First-principles data

[r²SCAN] Y2WMnSi2C (space group Cm): net magnetic moment μ = 0.00 μ_B/atom
[r²SCAN] Cs3AsO4 (space group Pnma): electron occupation of the 2p subshell per oxygen atom = 5.1, DOS-weighted average of E − E_VBM over occupied O 2p states = -1.38 eV
[r²SCAN] LiMnOsO6 (space group No. 5): net magnetic moment μ = 0.00 μ_B/atom
[r²SCAN+rVV10] CuV2F12 (space group P-1): elastic stiffness constant C45 = -2.9 GPa, elastic stiffness constant C46 = 2.2 GPa, elastic stiffness constant C56 = -3.3 GPa
[r²SCAN] Ba2Pd2Al (space group No. 43): hyperbolic bandwidth = 0.00 eV, mean imaginary part of the interband dielectric function from 800 to 2500 nm = 32
[r²SCAN+rVV10] C8H3Cl2FN2 (space group No. 14): electron occupation of the 2p subshell per carbon atom = 2.6, DOS-weighted average of E − E_VBM over occupied C 2p states = -5.24 eV, electron occupation of the 1s subshell per hydrogen atom = 0.7, DOS-weighted average of E − E_VBM over occupied H 1s states = -5.83 eV, electron occupation of the 2p subshell per nitrogen atom = 3.6, DOS-weighted average of E − E_VBM over occupied N 2p states = -3.89 eV
[r²SCAN+rVV10] Al(HPO4)(H2PO4)·H2O (space group No. 14): CBM effective mass = 0.51 m_e
[r²SCAN] ErYMgS4 (space group Imma): electron DOS effective mass = 0.46 m_e, effective density of states in the conduction band at 300 K = 7.8e+18 cm⁻³, gap to the next-higher conduction band = 0.41 eV, effective hole mass = 1.3 m_e, mh* (DOS) = 2.3 m_e, effective density of states for holes at T = 300 K = 9e+19 cm⁻³
[HSE06] V3OF11 (space group Pc): computed smallest direct gap = 3.76 eV
[r²SCAN] Y5Ir19P12 (space group No. 189): ρλ product along the least favorable axis = 152 ×10⁻¹⁶ Ω m²
[r²SCAN] Ni12GaSi3 (space group No. 123): electronic density of states at the Fermi level N(EF) = 0.56 per eV per atom
[r²SCAN+U] CrPaSi2O8 (space group I-4m2): average volume per atom = 11.3 Å3/atom